Calculated properties

Formula  Method  Remark  Single-step barrier height in enthalpy at 298 K [kJ/mol]
gas-phase reaction AlMe2(OiPr) → AlHMe2 + Me2CO  CCSD(T)//PBE0-D3(BJ)  not checked against measurements; the saddle lies below the separated products  142.1